Calculated properties

| formula | case | theory | remark | solution energy relative to rock-salt SrO and monoclinic ZrO2 [eV per Sr] | E_vac offset change vs. undoped film (dopant-side face − far face) [eV] |
|---|---|---|---|---|---|
| a free-standing (001) film of 6 cation layers cut from antipolar orthorhombic (Pbca) ZrO2 | indexed on a 10.1 × 5.3 × 5.1 Å cell, bare, doped with 1 Sr for Zr and 1 O vacancy per 53 Å² cell, dopants in the outermost cation layer | PBEsol on r²SCAN+rVV10 geometries | not checked against measurements | -1.100 | -0.58 |